Calculated properties

Compound	Symmetry	Method	Result
V₃BrCl₅	P31m, trigonal	HSE06 hybrid DFT	calculated bandgap energy 4.1 eV
vanadium(II) oxide	P-6m2, hexagonal	r2SCAN+U+rVV10	magnetic moment per atom 0.0 μ_B/atom
KNbS₃	Cmc2₁, orthorhombic	HSE06 hybrid DFT	magnetic moment per atom 0.0 μ_B/atom
ZnBe₂N₂	Amm2, orthorhombic	an optimally tuned hybrid (PBE-based, with a spin-orbit correction)	offset of the lowest direct gap above the band gap, calculated with the optimally tuned hybrid 0.05 eV
Cu₂NiO₃	P-1, triclinic	r2SCAN meta-GGA	V/N 10 Å³/atom
Be₂Ga₂Te₄Se	C2, monoclinic	r2SCAN meta-GGA	ρ_calc 5.26 g/cc; energy relative to competing phases 65 meV/atom; atomisation energy per atom 3.24 eV per atom
La₂GeI₂	P-3m1, trigonal	r2SCAN+rVV10	ρ_calc 5.33 g/cc; energy relative to competing phases -14 meV/atom; atomisation energy per atom 4.57 eV per atom
Sr₂CoUO₆	P2₁/c, monoclinic	r2SCAN+U	formation energy per atom -2.9 eV per atom